dicalcium stannate (Pbam), Bi replacing Ca (BiCa), 1 in 8; GGA-PBEsol; substitution energy: 5.92 eV
Al3Ga3P4As2 (Cm), Zn replacing Ga (ZnGa) (site 3 of 3), 1 in 9; HSE (remark: doubtful: it includes the strain energy of another functional's geometry); substitution energy: 1.25 eV
Ti2TaB6 (P6/mmm), C substituting for B, 1 in 18; BEEF-vdW (remark: doubtful: it includes the strain energy of another functional's geometry); substitution energy: 2.07 eV
indium monophosphide, Be replacing In (BeIn), 1 in 16; vdW-DF3-opt1 (remark: doubtful); substitution energy: 0.44 eV
tetragonal PdO (P42/mmc), N substituting for O, 1 in 16; SevenNet-l3i5 (machine-learned potential); substitution energy: 2.53 eV
CaNb6Sn6 (P6/mmm), Ga substituting for Sn (site 1 of 3), 1 in 12; GGA-PBEsol; substitution energy: 0.44 eV
MgSnSi2O7 (C2), Ge substituting for Si, 1 in 6; GGA-PBEsol; substitution energy: 3.41 eV
monoclinic caustic soda (P21/m), Mg replacing Na (MgNa), 1 in 8; r²SCAN; substitution energy: -0.36 eV
FeNb2 (I4/mcm), Co replacing Fe (CoFe), 1 in 8; SevenNet-l3i5 (machine-learned potential); substitution energy: -0.35 eV
ordered Hg0.75Zn0.25Se (I-42m), Tl replacing Hg (TlHg) (site 2 of 2), 1 in 12; PET-OMat-S (machine-learned potential); substitution energy: 0.08 eV
Hg2Cd4Se3Te3 (P3m1), Sb replacing Hg (SbHg) (next to 1 Se and 3 Te), 1 in 6; optB88-vdW (remark: doubtful: it includes the strain energy of another functional's geometry); substitution energy: 1.67 eV
Ru2Al3 (I4/mmm), Ti substituting for Al (next to 6 Al and 8 Ru), 1 in 15; PET-OMat-S (machine-learned potential); substitution energy: -0.51 eV
ilmenite-type lithium metaniobate, Se replacing Nb (SeNb), 1 in 8; r²SCAN+D3(BJ)-ATM (remark: doubtful: it includes the strain energy of another functional's geometry); substitution energy: 8.89 eV
Hf3Zr3RhSb2 (P31m), Sc substituting for Hf, 1 in 9; SCAN+rVV10 (remark: doubtful: it includes the strain energy of another functional's geometry); substitution energy: -0.05 eV
Ga2Mo2C (P63/mmc), Pd replacing Mo (PdMo), 1 in 16; GGA-PBEsol; substitution energy: 0.71 eV
SnAl2Ag9 (P4/mmm), Ga replacing Al (GaAl), 1 in 4; HSE (remark: doubtful: it includes the strain energy of another functional's geometry); substitution energy: 0.17 eV